First-principles data

r2SCAN-D4/SMD//B3LYP-D4 gives the aqueous cleavage of the Si-O bond of SiH2(OH)-OSiH3 (a cluster model of hydrogen silsesquioxane) by water (helped by H3PO4) (3 additional explicit water molecules, 1 M etchant, direct pathway without an adduct, not the lowest path found) (remark: this method missed its lab check) an effective activation Gibbs energy at 25 °C (maximum rise above the lowest preceding minimum, reactants included) of 68.7 kJ/mol.